Calculated properties

Compound	Symmetry	Case	Theory	Remark	Result
Cd2TeSe	P-4m2, no. 115	-	r2SCAN+rVV10	-	modulus of rigidity 14 GPa; modulus of elasticity in tension 38 GPa
TaFe6Ge6	P6/mmm, no. 191	-	r²SCAN	-	modulus of rigidity 90 GPa; modulus of elasticity in tension 224 GPa
Sc7Ti2TaN10	P-1, no. 2	-	r²SCAN	-	lowest principal plasma energy 4.52 eV; intermediate principal plasma energy normalized to the largest 0.94; flat-surface absorptance averaged over the solar spectrum 46 %; visible light transmittance of a film 200 nm thick 7 %; −Re(ε)/Im(ε) at a wavelength of 555 nm 0.00; reflectance at 555 nm 9 %
Hg4As3P5	P1, no. 1	temperature: 600, bands: hse06, carriers: holes, doping: 19	strained cells' levels (r2SCAN, without spin-orbit coupling)	-	hole deformation potential Ξ_h 2.1 eV
HfSnGeO6	P42nm, no. 102	-	r2SCAN with the gap of HSE06, with independent particles	-	maximum principal long-wavelength index of refraction 2.03; oscillator energy in the single-oscillator model of refractive index dispersion 10.3 eV
PbSe2	I4/mcm, no. 140	(213) face	r2SCAN+rVV10	-	workfunction 5.02 eV
CoNi2Ga2Ge	Cmmm, no. 65	-	r²SCAN	-	E_form -0.26 eV per atom
Ca8Cr3IrV4O24	P-1, no. 2	-	r2SCAN+U	the magnetic order is undecided	magnetization M 0.07 μB/atom
Y6Al2O	Fm-3m	spin-orbit: if heavy	r2SCAN with the coupling to phonons	-	γ (r2SCAN, with SOC correction if any) 23.12 mJ/(mol K²)
ZnGa2SiAs4	I-42m, no. 121	carriers: electrons	PBEsol, with HSE06's band energies	not converged	best-axis electron mobility from a full-matrix-element calculation 2400 cm² V⁻¹ s⁻¹; μ_e ∥ c in a uniaxial crystal 2400 cm² V⁻¹ s⁻¹
Ag4NiCo2MnO8	P2/m, no. 10	-	r2SCAN+U	-	volume 11.3 A^3/atom
CsLuSnS4	P-1, no. 2	-	HSEsol	-	magnetization M 0.00 μB/atom